Computed values

layered hexagonal (held flat) GaN with Ca on 4.17% of the cation sites and Ge on 4.17% of the cation sites, stress-free, one quasi-random Ga44Ca2Ge2N48 cell by r²SCAN+rVV10 → cell volume per cation 22.47 Å^3, ratio of lattice constants c/a 1.403
amorphous-phase In2O3, hydroxyl's O at interstitial H (charge +1) by r²SCAN with a full core hole (remark: such values missed their lab check; a learned potential made the glass; some sites aren't minima in HSE06; some sites include a lasting rearrangement of the glass) → mean O K-edge absorption onset over 29 sites (cross-section threshold 0.25 Mb, 1 eV broadening, calibrated to the measured ZnO peak) 533.21 eV, O K-edge onset (σ = 0.25 Mb, 1 eV broadening, calibrated to expt. ZnO peak, min. of 29 sites) 532.54 eV, maximum O K-edge absorption onset over 29 sites (cross-section threshold 0.25 Mb, 1 eV broadening, calibrated to the measured ZnO peak) 534.00 eV, O K-edge NEXAFS onset scatter (1σ, N = 29 sites) 0.34 eV, 6-site average of the K-shell photoabsorption threshold Eth of O in 2-fold In coordination (0.25 Mb crossing, 1 eV smearing, calibrated to the experimental ZnO peak position) 532.82 eV, 22-site average of the K-shell photoabsorption threshold Eth of O in 3-fold In coordination (0.25 Mb crossing, 1 eV smearing, calibrated to the experimental ZnO peak position) 533.30 eV
reaction ZrCp2Cl2* + AlCl3* → ZrCp2Cl* + AlCl4* on Al-terminated D023-ZrAl3(110) by rev-vdW-DF2 (remark: this method missed its lab check; a lower minimum lies just before the saddle; only an estimate, as no saddle converged; further bonds break past the saddle) → ΔE‡ from the separately adsorbed reactants 0.46 eV
reaction of aqueous HF with SiH(SiH3)(OH)-H (a cluster model of silicon) that breaks the Si-H bond, explicit solvation by 3 further H2O, 1 mol dm⁻³ etchant, by an associative mechanism by r²SCAN-D4/SMD//B3LYP-D4 (remark: this method missed its lab check) → free energy of the pre-reaction complex with respect to the isolated reactants at 25 °C 16.3 kJ/mol, G_rel of the intermediate (adduct, 25 °C, separated reactants as reference) 47.6 kJ/mol, G(TS2) − G(separated reactants) for the Si–H bond-breaking and H-transfer step at 25 °C 44.8 kJ/mol, Gibbs free energy of the product complex relative to the separated reactants at 25 °C -74.3 kJ/mol
chlorinated m-HfO2(-111) with 9.2 Cl/nm², reaction Hf(NH2)3* + Cl* → Hf vacancy + HfCl(NH2)3(g) at a top Hf atom (originally bonded to 4 O and 3 Cl), 1.31 nm² surface cell by HSE06-D3(BJ)//r²SCAN+rVV10 (remark: not checked against measurements; includes the strain of a crowded layer; may include a rearrangement of the surface) → etch product desorption energy 4.08 eV
TaB2 [P6/mmm], F trapped at a vacancy of Ta, F next to 1 B, host B displaced off the lattice sites by RPBE on rescaled r²SCAN geometries (remark: not checked against measurements; the real crystal is probably full of vacancies, unlike this ideal one) → interstitial F–vacancy binding energy without zero-point correction (positive = attractive) 3.55 eV, energy released when the vacancy captures an interstitial F atom (positive if exothermic, with r²SCAN zero-point correction) 3.54 eV
α-cristobalite SiO2(101) surface with 4.9 single silanols/nm², etch step (*O)3Si(NH2) + HF(g) + H2O(g) → (*O)2SiF(NH2) + *OH + H2O(g) (HF breaking the Si-O back bond, with H2O as the proton's relay), 1.63 nm² surface cell by HSE06-D3(BJ)//r²SCAN+rVV10 (remark: r2SCAN+rVV10 missed its lab check on barriers; a better way to the gas may need less; a proton is already shared or passed in the adsorbed state; other bonds change too) → overall Ea (max. rise from any state to a later one, incl. desorption) 1.85 eV
molybdenum silicide Mo3Si [Pm-3n, cubic], tungsten diffusion via vacancies, on the Mo sublattice, in a pair with one Mo vacancy by r2SCAN meta-GGA (remark: this method missed its lab check; an upper bound) → Q at fixed vacancy concentration 3.26 eV
[In(C5H7O2)2(H2O)2]⁺ dissolved in water, octahedral, singlet, ligand bound by 4 carbonyl O; ligand, in any protonation state: acetylacetonate by ωB97M-V/SMD//B3LYP-D4 with no outer waters → IAO partial charge of In 1.60 e, mean intrinsic atomic orbital charge per acetylacetonate ligand -0.47 e, average intrinsic atomic orbital (IAO) charge per coordinated water molecule 0.17 e, IAO charge on the most positive H 0.440 e
amorphous form of HfF4, ligand transfer F* + TiCl4 → Cl* + TiFCl3, which hands Cl to a top Hf atom (originally bonded to 6 F), 1.39 nm² surface cell by rev-vdW-DF2//r²SCAN+rVV10 (remark: not checked against measurements; one site of one small amorphous model) → lowest bound-state energy found, referenced to the separated reactants -0.65 eV, reaction energy from the most strongly bound state found to the separated products 0.65 eV
the aqueous cleavage of the Si-O bond of Si(OSiH3)(OH)2-OSiH3 (a cluster model of SiO2) by water, 4 further explicit waters, in pure water, associative path by B3LYP-D4/C-PCM (remark: this method missed its lab check) → Gibbs free energy increase at 25 °C between the two points that define the ωB97M-V barrier 87.9 kJ/mol
amorphous In-Ga-Zn oxide (In:Ga:Zn = 2:1:3), O atom (bonded to 3 In and 1 Zn; 3.13 Å from the defect) at interstitial H (charge +1; as a hydroxyl; nearest metals Zn at 2.3 Å, Zn at 2.5 Å, Zn at 2.5 Å, Zn at 2.6 Å and Ga at 2.8 Å) by r2SCAN meta-GGA (remark: not checked against measurements; a learned potential made the glass; without the cell's charged background, about 0.2 eV higher per unit of positive charge; with the core hole its sign may differ) → O 1s XPS binding energy shift (initial-state approximation) referenced to the mean of all O sites in the defect-free film -0.23 eV, O 1s binding energy shift without final-state effects, relative to the same atom in the absence of the defect -0.01 eV
O2 adsorbed on germanium (100)-(2×1) with one SH and one H on every dimer, the SH groups lined up on the same side of the row, associative (non-dissociative) adsorption at 0.78 nm⁻² by RPBE-D3//r²SCAN+rVV10 (remark: not checked against measurements; at best metastable, as a reacted form is lower in r2SCAN+rVV10) → Ead (negative values indicate attraction to the surface) -0.08 eV
polar orthorhombic (Pca21) Hf0.5Zr0.5O2 with Al on 6.25% of the cation sites and H on 3.12% of the anion sites, stress-free, one quasi-random Hf15Zr15Al2O62H2 cell, uniform polarization reversal with oxygen crossing the cation planes, through Pbcm by HSE06 on r²SCAN+rVV10 geometries (remark: not checked against measurements) → ferroelectric switching energy barrier 189.9 meV per formula unit
zircon-type HfSiO4, nearest-neighbor Al_Si–Ti_Hf pair, most stable geometry for each charge state by HSE06 hybrid DFT (remark: the supercell may bias an open shell's anisotropy; not checked against measurements) → formation energy sensitivity to equibiaxial tensile strain in the (001) plane for the defect with charge 0, ∂E_form/∂ε 106 meV/%, strain derivative of the defect formation energy for uniaxial stress along [100] (tensile strain positive), charge state 0, minimum over defect orientations 18 meV/%, strain derivative of the defect formation energy for uniaxial stress along [100] (tensile strain positive), charge state 0, maximum over defect orientations 83 meV/%
(223) Co surface [Fm-3m, cubic], unreconstructed (111) vicinal by DFT (PBEsol) (remark: not checked against measurements) → work function Φ 4.85 eV [experiment: Co (fcc, Fm-3m): work function = 5 eV]
Al2O3 (amorphous, initially bare) after HBr adsorption to a surface coverage of 9.9 per square nanometer, removal of one surface atom as AlBr3(g), 1.11 nm² surface cell by RPBE//r²SCAN+rVV10 (remark: not checked against measurements; a rebuilt layer, which a real surface needn't reach; an upper bound; one patch of a glass that a learned potential made) → E_removal (easiest site found, any ligands from the surface) 0.35 eV
Rh(EtCp)(chd) adsorbed on Rh(100), chd: 1,3-cyclohexadiene by optB88-vdW//rev-vdW-DF2 (remark: the same calculation in rev-vdW-DF2 missed its lab check) → adsorption energy, with more negative values meaning stronger binding -1.86 eV, formation energy w.r.t. Rh(s) + CH4(g) + H2(g) 11.86 eV
polar orthorhombic (Pca21) ZrO2 with Sr on 6.25% of the cation sites and W on 6.25% of the cation sites, no applied stress, Zr28Sr2W2O64 quasirandom supercell (one configuration), homogeneous reversal via polar-spacer layer interchange by HSE06 on r²SCAN+rVV10 geometries → calculated VBM–CBM gap (at the transition state) 4.07 eV
reaction of the SiO2 model cluster Si(OH)F2-OSiH3 with two molecules of HF in water that breaks the Si–O bond, 3 additional explicit water molecules, 1 M preassociated etchant, associative pathway by DLPNO-CCSD(T)/CBS//B3LYP-D4 plus ωB97M-V/SMD solvation (remark: this method missed its lab check) → free energy of the pre-reaction complex with respect to the isolated reactants at 25 °C 28.6 kJ/mol
distorted cubic TaN(100) without adsorbates, surface Ta atom (bonded to 5 N, and to Cl of the adsorbate; 0.7 Å below the adsorbate-free surface's top heavy atom) beside reacted MoOCl4 (split into Cl4Mo (on N and Ta) and O (on Ta)), surface coverage 0.65 nm⁻² by r²SCAN on r²SCAN+rVV10 geometries (remark: the thin slab distorts; the surface is metastable, as it has a lower form; other products may be lower) → Bader charge on Ta in the ground state 1.94 e, atoms-in-molecules (AIM) charge on Ta with the core vacancy present and its charge counted 1.44 e
NH2/NH-terminated β-Si3N4(10-10) (4.5 NH2/nm², 4.5 NH/nm²), etch step (*N)3Si(NH2) + HCl(g) → (*N)3SiCl + NH3(g) (HCl replacing NH2), 1.32 nm² surface cell by HSE06-D3(BJ)//r²SCAN+rVV10 (remark: r2SCAN+rVV10 missed its lab check on barriers; a higher saddle may lie on the way; a lower path may exist; a proton is already shared or passed in the adsorbed state; the saddle covers only a later part of the step) → E(TS) − E(adsorbed reactants) 1.43 eV
In-Ga-O in the amorphous phase (In:Ga at. ratio 2:1), O atom (neighbours Ga at 1.88 Å (which has 5 O), Ga at 2.04 Å (5 O), In at 2.15 Å (6 O); 2.49 Å from the defect) at an O vacancy (charge 0; the missing O was bonded to 1 In and 2 Ga; nearest metals Ga at 2.0 Å, In at 2.1 Å, Ga at 2.3 Å, In at 2.4 Å and In at 3.2 Å) by LAK with a full core hole on r²SCAN geometries (remark: such values missed their lab check; a learned potential made the glass) → O K-edge XANES onset shift (same atom, with defect minus without) -0.32 eV, shift in the center of gravity of the O K-edge absorption relative to the same atom without the defect -0.20 eV
a single Co adatom on two layers of pseudomorphic Nb on Mo(110) by r²SCAN+rVV10 (remark: functionals disagree on its spin; the added element's arrangement is assumed) → closest Nb separation at the diffusion saddle point (lowest-barrier hop) 2.47 angstrom, height above the topmost atom of the clean surface at the saddle point of the lowest-barrier hop 1.98 angstrom, Bader charge in the transition state (TS) of the easiest hop -0.35 e, magnitude of the Hirshfeld atomic spin population N↑ − N↓ of the adatom at the easiest hop's saddle point 1.97 μB